DFT results

PBE run on FeSb2 (Pnnm), (110) surface, 8.6 Å film (remark: doubtful) finished: surface energy = 1.02 J/m2
PBE run on ZrTaCN (11-20) (R3m), 6.4 Å thick film finished: mean distance to the nearest neighbour = 2.111 Å, distance between the film's outermost nuclei = 4.823 Å, shortest distance between two atoms = 2.025 Å
PBEsol run on Pb₂ZrTiO₆ (Pmm2), neutral vacant O site (next to 2 Zr), 30-site supercell, all Δμ = 0 relative to the elemental phases finished: formation energy = 5.19 eV
PBEsol run on SnSi9 (I-4m2), Bi substituting for Sn, 1 in 5 finished: lattice constant a = 3.921 Å, lattice constant c = 27.80 Å, mean distance from the doped site to its 4 nearest neighbours = 2.642 Å, change in volume per atom = 0.207 %
r2SCAN run on NbWAl₆ (Cmmm), neutral vacant Al site (site 2 of 3), 32-site supercell finished: density of states within about 0.4 eV of the Fermi level = 0.138 states/eV per atom
r²SCAN+D3(BJ) run on TaWSe₄ (P-3m1), neutral interstitial H, 36-site supercell finished: density of states within about 0.4 eV of the Fermi level = 0.406 states/eV per atom
PET-MAD-S 1.6 (machine-learned potential) run on GeSi3 (R3m), neutral Si vacancy (site 3 of 6), 32-atom cell, Si-rich (remark: doubtful: the cell, or its vacuum, may be too small for this result) finished: formation energy = 3.29 eV
PBEsol run on ZnCd₂Hg₃S₃Te₃ (Cm) finished: formation energy = -0.30 eV/atom
EAM (force field) run on L10 NiPd (P4/mmm) (remark: without LO-TO splitting) finished: highest zone-center phonon frequency = 254 cm-1
PBE run on NaAgSc₂Te₄ (P4/mmm), Br-for-Te substitution (next to 2 Ag and 4 Sc), 1/16 substitution finished: substitution energy = -0.22 eV
PBE run on tetragonal Fe2As (P4/nmm), neutral Fe vacancy (12-fold site), 24-atom cell finished: density of states within about 0.4 eV of the Fermi level = 1.023 states/eV per atom, spin polarisation near the Fermi level = -46.79 %, net spin moment of the cell = 26.41 μB, largest spin moment on one atom = 2.522 μB
rev-vdW-DF2 run on Ca₆N₂AsP (Pmn2₁) (remark: doubtful: it includes the strain energy of another functional's geometry) finished: formation energy = -1.21 eV/atom
PBE0@PBE run on Hf2SnSiO8 (I-4m2), neutral Sn-on-Hf antisite (8-fold site), 24-atom cell finished: theoretical widest gap near the Fermi level = 4.830 eV, theoretical gap between filled and empty levels = 4.830 eV
PBE run on Zr₂Ti₃N₅ (C2/m) finished: lattice constant a = 10.33 Å, lattice constant b = 3.118 Å, lattice constant c = 7.624 Å
AM05 run on zinc-blende SnC finished: theoretical smallest direct gap = 0.871 eV
SevenNet-l3i5 (machine-learned potential) run on Co₂NiSn₂S₂ (C2/m) finished: shear modulus (Hill average) = 29.21 GPa, Young's modulus (Hill average) = 78.12 GPa, highest zone-centre vibration of the computed cell = 356.4 cm⁻¹, energy of mixing from Ni3Sn2S2 and Co3Sn2S2 in the R-3m structure = 7.687 meV/atom, Poisson's ratio (Hill average) = 0.338, longitudinal speed of sound in a polycrystal = 4.104 km/s